DFT results

When hexagonal CuLaP (P6$_3$/mmc) (on the lattice of LaPdP) is calculated with PBEsol, the C33 is 107.7 GPa, the C44 is 56.38 GPa, the VRH Poisson's ratio is 0.247, the aggregate compressional wave velocity V$_P$ is 4.761 km s⁻¹, the transverse sound velocity v$_t$ of the polycrystalline aggregate is 2.758 km s⁻¹ and the Θ$_D$ (elastic) is 333.5 K.
We ran PBEsol on Hf5Au3 (P4/mmm) and found that its C33 is 159.6 GPa, its C44 is 71.10 GPa, its VRH Poisson's ratio is 0.382, its aggregate compressional wave velocity V$_P$ is 3.550 km s⁻¹, its transverse sound velocity v$_t$ of the polycrystalline aggregate is 1.552 km s⁻¹ and its Θ$_D$ (elastic) is 193.6 K.
We ran PBEsol on rhombohedral Al4C3 (R-3m) and found that its C33 is 371.2 GPa, its C44 is 105.2 GPa, its VRH Poisson's ratio is 0.220, its aggregate compressional wave velocity V$_P$ is 10.34 km s⁻¹, its transverse sound velocity v$_t$ of the polycrystalline aggregate is 6.199 km s⁻¹ and its Θ$_D$ (elastic) is 904.9 K.
When tetragonal MoNb$_5$W$_4$ (P4/mmm) is calculated with r2SCAN, the C33 is 385.2 GPa, the C44 is 51.49 GPa, the VRH Poisson's ratio is 0.363, the aggregate compressional wave velocity V$_P$ is 5.108 km s⁻¹, the transverse sound velocity v$_t$ of the polycrystalline aggregate is 2.369 km s⁻¹ and the Θ$_D$ (elastic) is 310.1 K.
We ran r2SCAN on hexagonal N$_2$PbSiTi$_4$ (P-6m2) and found that its C33 is 275.9 GPa, its C44 is 94.98 GPa, its VRH Poisson's ratio is 0.282, its aggregate compressional wave velocity V$_P$ is 6.210 km s⁻¹, its transverse sound velocity v$_t$ of the polycrystalline aggregate is 3.423 km s⁻¹ and its Θ$_D$ (elastic) is 474.5 K.
We ran LDA on CS2 (P42/mnm) and found that its C33 is 14.21 GPa, its C44 is 4.55 GPa and its VRH Poisson's ratio is 0.363.
We ran r2SCAN on hexagonal CrLiO$_4$Rb (P6$_3$) and found that its C33 is 68.59 GPa, its C44 is 20.97 GPa, its VRH Poisson's ratio is 0.285, its aggregate compressional wave velocity V$_P$ is 4.242 km s⁻¹, its transverse sound velocity v$_t$ of the polycrystalline aggregate is 2.325 km s⁻¹ and its Θ$_D$ (elastic) is 304.1 K.
When tetragonal CoPdTi$_6$ (I4/mmm) is calculated with HSE06, the C33 is 160.8 GPa, the C44 is 86.51 GPa, the VRH Poisson's ratio is 0.308, the aggregate compressional wave velocity V$_P$ is 6.131 km s⁻¹, the transverse sound velocity v$_t$ of the polycrystalline aggregate is 3.227 km s⁻¹ and the Θ$_D$ (elastic) is 430.4 K.
When tetragonal VW$_7$ (P4/mmm) is calculated with HSE06, the C33 is 568.2 GPa, the C44 is 132.5 GPa, the VRH Poisson's ratio is 0.293, the aggregate compressional wave velocity V$_P$ is 5.375 km s⁻¹, the transverse sound velocity v$_t$ of the polycrystalline aggregate is 2.910 km s⁻¹ and the Θ$_D$ (elastic) is 387.9 K.
When hexagonal CrMoN$_4$V$_2$ (P-6m2) is calculated with HSE06, the C33 is 904.2 GPa, the C44 is 283.4 GPa, the VRH Poisson's ratio is 0.213, the aggregate compressional wave velocity V$_P$ is 9.997 km s⁻¹, the transverse sound velocity v$_t$ of the polycrystalline aggregate is 6.039 km s⁻¹ and the Θ$_D$ (elastic) is 970.5 K.
When Zr6PdSe2 (P-62m) is calculated with r2SCAN, the C33 is 190.3 GPa, the C44 is 67.44 GPa, the VRH Poisson's ratio is 0.292, the aggregate compressional wave velocity V$_P$ is 5.281 km s⁻¹, the transverse sound velocity v$_t$ of the polycrystalline aggregate is 2.861 km s⁻¹ and the Θ$_D$ (elastic) is 349.4 K.
When CsBrF6 (R-3m) is calculated with LDA, the C33 is 36.69 GPa, the C44 is 11.66 GPa, the VRH Poisson's ratio is 0.351, the aggregate compressional wave velocity V$_P$ is 3.078 km s⁻¹, the transverse sound velocity v$_t$ of the polycrystalline aggregate is 1.474 km s⁻¹ and the Θ$_D$ (elastic) is 195.7 K.
When tetragonal InPd$_6$Te (P4/mmm) is calculated with PBEsol, the C33 is 215.5 GPa, the C44 is 62.96 GPa, the VRH Poisson's ratio is 0.363, the aggregate compressional wave velocity V$_P$ is 4.534 km s⁻¹, the transverse sound velocity v$_t$ of the polycrystalline aggregate is 2.103 km s⁻¹ and the Θ$_D$ (elastic) is 280.5 K.
We ran r2SCAN on rhombohedral AsB$_2$Sb (R3m) (on the lattice of B2PSb) and found that its C33 is 357.1 GPa, its C44 is 105.8 GPa, its VRH Poisson's ratio is 0.199, its aggregate compressional wave velocity V$_P$ is 7.162 km s⁻¹, its transverse sound velocity v$_t$ of the polycrystalline aggregate is 4.392 km s⁻¹ and its Θ$_D$ (elastic) is 587.4 K.
We ran PBEsol on tetragonal AlCo$_2$Fe$_2$GaTi$_2$ (P-4m2) (on the lattice of Ti2Fe2Ir2AlGa) and found that its C33 is 263.8 GPa, its C44 is 97.44 GPa, its VRH Poisson's ratio is 0.207, its aggregate compressional wave velocity V$_P$ is 6.249 km s⁻¹, its transverse sound velocity v$_t$ of the polycrystalline aggregate is 3.798 km s⁻¹ and its Θ$_D$ (elastic) is 531.5 K.
We ran PBEsol on tetragonal InMg$_2$Rh$_3$ (P4/mmm) and found that its C33 is 215.0 GPa, its C44 is 87.15 GPa, its VRH Poisson's ratio is 0.280, its aggregate compressional wave velocity V$_P$ is 5.261 km s⁻¹, its transverse sound velocity v$_t$ of the polycrystalline aggregate is 2.909 km s⁻¹ and its Θ$_D$ (elastic) is 389.8 K.
We ran r2SCAN+D3(BJ) on rhombohedral C$_4$Cl$_3$CoO$_4$Pb (R3) and found that its C33 is 21.64 GPa, its C44 is 3.97 GPa and its VRH Poisson's ratio is 0.294.
When tetragonal Al$_2$CdTe$_4$ (P-42m) (on the lattice of ZnAl2Te4) is calculated with HSE06, the C33 is 53.15 GPa, the C44 is 22.84 GPa, the VRH Poisson's ratio is 0.306, the aggregate compressional wave velocity V$_P$ is 3.602 km s⁻¹, the transverse sound velocity v$_t$ of the polycrystalline aggregate is 1.903 km s⁻¹ and the Θ$_D$ (elastic) is 202.1 K.
We ran r2SCAN on FeIr2Al4 (I4/mmm) and found that its C33 is 345.9 GPa, its C44 is 119.1 GPa, its VRH Poisson's ratio is 0.255, its aggregate compressional wave velocity V$_P$ is 6.125 km s⁻¹, its transverse sound velocity v$_t$ of the polycrystalline aggregate is 3.511 km s⁻¹ and its Θ$_D$ (elastic) is 478.4 K.
We ran r2SCAN on YInOTe2 (P4/nmm) and found that its C33 is 37.70 GPa, its C44 is 11.83 GPa, its VRH Poisson's ratio is 0.306, its aggregate compressional wave velocity V$_P$ is 3.225 km s⁻¹, its transverse sound velocity v$_t$ of the polycrystalline aggregate is 1.705 km s⁻¹ and its Θ$_D$ (elastic) is 190.2 K.
We ran r2SCAN on tetragonal Ge$_2$MoV$_2$ (P4/mbm) and found that its C33 is 260.3 GPa, its C44 is 115.9 GPa, its VRH Poisson's ratio is 0.286, its aggregate compressional wave velocity V$_P$ is 6.348 km s⁻¹, its transverse sound velocity v$_t$ of the polycrystalline aggregate is 3.472 km s⁻¹ and its Θ$_D$ (elastic) is 474.3 K.
We ran PBEsol on hexagonal LaPPd (P6$_3$/mmc) and found that its C33 is 139.7 GPa, its C44 is 44.00 GPa, its VRH Poisson's ratio is 0.314, its aggregate compressional wave velocity V$_P$ is 4.887 km s⁻¹, its transverse sound velocity v$_t$ of the polycrystalline aggregate is 2.546 km s⁻¹ and its Θ$_D$ (elastic) is 310.4 K.
We ran rVV10 on matlockite-type BiIO and found that its C33 is 33.07 GPa, its C44 is 13.11 GPa and its VRH Poisson's ratio is 0.266.
We ran HSE06 on tetragonal Nb$_3$Si$_2$ (P4/mbm) and found that its C33 is 335.2 GPa, its C44 is 143.8 GPa, its VRH Poisson's ratio is 0.253, its aggregate compressional wave velocity V$_P$ is 7.313 km s⁻¹, its transverse sound velocity v$_t$ of the polycrystalline aggregate is 4.207 km s⁻¹ and its Θ$_D$ (elastic) is 555.6 K.